{"formula": "ordered Hf0.5Zr0.5O2", "sg": "Cmmm, no. 65", "case": "substitutional Pd impurity at the Zr site", "xc": "HSE06", "remark": "a charge may not be stable", "full width at half maximum of the emission band at 300 K for electron capture at charge -1 [eV]": 0.79}
{"formula": "YAG (Al5O12Y3)", "case": "substitutional Ag impurity at the Y site", "xc": "DD-RSH-CAM", "full width at half maximum of the emission band at 300 K for electron capture at charge -1 [eV]": 0.77}
{"formula": "zinc-blende ZnS", "sg": "F-43m", "case": "Pt on Zn's site", "xc": "HSE06", "PL band width W(300 K) for hole capture by the -1 state [eV]": 0.46}
{"formula": "tetragonal ordered In0.5Al0.5P", "sg": "P-4m2, no. 115", "case": "substitutional Rh impurity at the In site", "xc": "DD-RSH-CAM", "full width at half maximum of the emission band at 300 K for electron capture at charge +1 [eV]": 0.25}